Simulation summary

Formula  Space group  System  Method  WF [eV]
PtTl2  I4/mcm  (100)-oriented surface  r²SCAN  3.68
titanium monosilicide  Fm-3m  (100)-oriented surface  r²SCAN  4.62
Nb5Ga3  I4/mcm  (101)-oriented surface  r²SCAN  4.03
Ca2Pd2Sn  C2/c  (110) surface  r²SCAN  2.41
Zn2TlSb2  I4cm  (110)-oriented surface  r²SCAN  3.86
LaAgIn5  P4/mmm  (001)-oriented surface  PBEsol  4.04
Rb3Ga2As2  Immm  (001)-oriented surface  r²SCAN+rVV10  1.32
Hf4MoIr3  I4/mmm  (001)-oriented surface  r²SCAN  4.00